| Formula | Symmetry | System | Method | Result |
|---|---|---|---|---|
| CoPd5 | P-62m, no. 189 | ε_biax = +2.25% in the (10-10) plane, all other strains zero | PET-OMat-S (machine-learned potential) | energy relative to the unstrained cell 15.85 meV/atom; mean in-plane stress, positive in tension 7.210 GPa |
| NaGdSe2 | R-3m, no. 166 | -1.6% (0001) biaxial strain | PET-OMat-S (machine-learned potential) | energy relative to the unstrained cell 4.053 meV/atom; mean in-plane stress, positive in tension -1.519 GPa |
| Cu5Ga | Cmmm | +2% biaxial strain in the (001) plane, other dimensions held | PET-OMat-S (machine-learned potential) | energy relative to the unstrained cell 7.535 meV/atom; mean in-plane stress, positive in tension 4.867 GPa |
| 1T-HfS2 | - | uniaxial [1-100] strain of +2.4% | r²SCAN+D3(BJ) | energy relative to the unstrained cell 5.544 meV/atom; uniaxial stress, positive in tension 3.410 GPa |